When an O atom (bonded to 2 In and 1 Ga; to 2 In, 1 Ga and 1 Zn without the defect; 3.67 Å from the defect) at an O vacancy (charge +2; the missing O was bonded to 2 Ga and 1 Zn; nearest metals Ga at 1.9 Å, Zn at 1.9 Å, Ga at 2.0 Å, Zn at 3.2 Å and Zn at 3.3 Å) in a-InGaZnO₄ (cooling rate 3 K/ps) is calculated with DFT (r2SCAN) (remark: such values missed their lab check; a learned potential made the glass), the quadrupole coupling C_Q of ¹⁷O is 4.29 MHz and the field-gradient asymmetry η is 0.36.